| Formula | Space group | Functional | Result |
|---|---|---|---|
| Mg3WN4 | Pmn21 | a photovoltaic cell's simulation (drift-diffusion, with HSE06's gap and AMSET on r²SCAN's bands) | power conversion efficiency under 405 nm laser illumination 0.00 % |
| beta-Ga₂Se₃ | - | a photovoltaic cell's simulation (drift-diffusion, with HSE06's gap and AMSET on r²SCAN's bands) | power conversion efficiency under 405 nm laser illumination 47.6 %; fill factor under 405 nm laser illumination 88 %; short-circuit current per unit incident power under 405 nm laser illumination 326 mA/W; PV cell open circuit voltage under laser light (λ = 405 nm) 1.66 V |
| Ba3MoN4 | Pbca | a photovoltaic cell's simulation (drift-diffusion, with HSE06's gap and AMSET on r²SCAN's bands) | power conversion efficiency under 405 nm laser illumination 47.0 %; fill factor under 405 nm laser illumination 70 %; short-circuit current per unit incident power under 405 nm laser illumination 305 mA/W; PV cell open circuit voltage under laser light (λ = 405 nm) 2.21 V |